formula	system	theory	remark	total energy referenced to the perovskite polymorph [meV per formula unit]
4H polytype of NdInO<sub>3</sub>	stress-free	GGA-PBEsol	not checked against measurements; the 4H hexagonal cell is probably only metastable; the 4H hexagonal cell's phonons weren't tested	505.6
ilmenite-type LaLuO3	stress-free	GGA-PBEsol	not checked against measurements; the ilmenite-type cell's phonons weren't tested	371.1
IL-type (ilmenite) SrGeO<sub>3</sub>	stress-free	HSE06 on r²SCAN+rVV10 geometries	not checked against measurements; the ilmenite-type cell's phonons weren't tested	310.1
IL-type (ilmenite) SrSnO<sub>3</sub>	stress-free	r²SCAN+rVV10	not checked against measurements; the ilmenite-type cell's phonons weren't tested	385.1